wurtzite AlN [P63mc], Ge on Al's site next to Li on Al's site, charge +1, spin 1, about C1 symmetry, nucleus: N with 3 Al at 1.89 to 1.90 Å and 1 Li at 2.30 Å, 3.45 Å from the atom with the most spin by HSE06 hybrid DFT (remark: the ground state is unsure) → site-projected net spin of p character (PAW sphere) 0.482 electrons
α-Al2O3 [R-3c, rhombohedral], Ni-for-Al substitution (Ni_Al), charge -2, spin 1/2, about C1 symmetry, nucleus: O with 3 Al at 1.79 to 1.88 Å and 1 Ni at 1.97 Å, 1.97 Å from the atom with the most spin by HSE06 hybrid DFT → site-projected net spin of p character (PAW sphere) 0.013 electrons
MgO [Fm-3m], Ag on Mg's site, charge 0, spin 1/2, about D4h symmetry, nucleus: O with 5 Mg at 2.09 to 2.13 Å and 1 Ag at 2.14 Å, 2.14 Å from the atom with the most spin, mean of 2 alike by HSE06 hybrid DFT → site-projected net spin of p character (PAW sphere) 0.133 electrons
monoclinic Ga2O3, interstitial H atom neighboring a Ca-for-Ga substitution (H_i–Ca_Ga), charge +1, spin 1/2, on the Ga site with 6 O at a mean 2.00 Å, about C1 symmetry, nucleus: O with 3 Ga at 1.84 to 1.98 Å, 2.78 Å from the atom with the most spin by HSE06 hybrid DFT → site-projected net spin of p character (PAW sphere) 0.061 electrons
ferroelectric orthorhombic HfO2, interstitial H atom neighboring a Mg-for-Hf substitution (H_i–Mg_Hf), charge 0, spin 1/2, about C1 symmetry, nucleus: O with 3 Hf at 2.02 to 2.21 Å, 2.6 Å from the atom with the most spin by HSE06 hybrid DFT (remark: this charge is never the stable one; the electron may be partly the host's own) → site-projected net spin of p character (PAW sphere) 0.059 electrons
HfZrO4 [Pc], Cr on Hf's site, polar orthorhombic phase, Hf and Zr in alternate (001) planes, charge 0, spin 1, about C1 symmetry, nucleus: O with 1 Cr at 1.96 Å, 1 Hf at 2.03 Å and 1 Zr at 2.15 Å, 1.96 Å from the atom with the most spin by HSE06 hybrid DFT → site-projected net spin of p character (PAW sphere) -0.003 electrons